DFT results

Fe4Ni5, (100) film, about 11 Å thick ({110} on the underlying cubic axes), with Co for the outermost Fe / r²SCAN / average DOS within approximately ±0.2 eV of the Fermi level: 0.742 states/eV per atom / spin polarization near the Fermi level: -65.77 % / max. atomic spin moment m_s: 2.992 μ_B
La₂Y₃(112̄0) surface (R3̄m, no. 166), slab thickness = 7.2 Å / GGA-PBEsol / work function: 3.0 eV
BaSr3La4N4Se4 (P1) / SOGGA (remark: doubtful: it includes the strain energy of another functional's geometry) / ΔH_mix relative to BaLaNSe (Pca21) and SrLaNSe (Pca21): 9.883 meV per atom
Y₂Ru₃Cu (R3̄m, no. 166) / r2SCAN-L / average DOS within approximately ±0.4 eV of the Fermi level: 0.980 states/eV per atom
ordered Ga₀.₈₇₅Al₀.₁₂₅Se₀.₇₅S₀.₂₅ (P3m1, no. 156), neutral Se monovacancy (site 6 of 6), supercell size: 48 atoms, reference: pure elements / HSE06+D3(BJ) (remark: doubtful: it includes the strain energy of another functional's geometry) / E_form: 3.3 eV
Li2CdSiTe3Se (Cm) / HSE / theoretical band gap E_g: 2.0 eV
Sc₃IrO₆ (R3̄, no. 148), neutral Ir monovacancy (site 2 of 2), supercell size: 40 atoms, reference: pure elements / GGA-PBEsol / E_form: 0.8 eV
CuBiO2 (C2/m), (010) surface, 7.2 Å film / HSE / average nearest-neighbor distance ⟨d_NN⟩: 1.883 Å / film thickness t from the outermost nuclear positions: 5.601 Å / separation of the closest pair of atoms: 1.802 Å
Ta₃Cr, (110) film, thickness ≈ 9 Å, W substituted for the outermost Cr / optPBE-vdW / work function: 4.9 eV
Sc₂GeSe (R3̄m, no. 166) / DFT-LDA (remark: doubtful: it includes the strain energy of another functional's geometry) / formation enthalpy: -1.3 eV per atom
MgHfPd₂ (Cmmm, no. 65) / PBEsol+DMFT / highest long-lived on-site d-electron moment in the paramagnetic (PM) phase: 0.018 μ_B / maximum short-time (τ = 0) d-shell moment: 0.708 μ_B / quasiparticle mass enhancement factor m*/m_b: 1.008
Zr₂VSe₆ (C2/m, no. 12) / DFT-LDA / average DOS within approximately ±0.4 eV of the Fermi level: 0.523 states/eV per atom / spin polarization near the Fermi level: 54.57 % / max. atomic spin moment m_s: 1.057 μ_B
CaMg₂Pd₉ (P4/mmm, no. 123) / r²SCAN / unit-cell parameter a: 4.000 Å / c: 11.90 Å
Li₅AuO₄ (C2/m, no. 12), S at the O position, 1 of 16 replaced / GW (G0W0 from r2SCAN) / theoretical largest eigenvalue gap in the neighborhood of the Fermi level: 4.469 eV / theoretical ε(lowest unoccupied) − ε(highest occupied): 4.469 eV
BaSr₂AlO (Pmmm, no. 47), neutral O monovacancy, supercell size: 30 atoms / r2SCAN+rVV10 / average DOS within approximately ±0.4 eV of the Fermi level: 0.725 states/eV per atom
La2Al2PbGe3 (P3m1) / DFT-LDA / cell volume per atom: 24 A^3/atom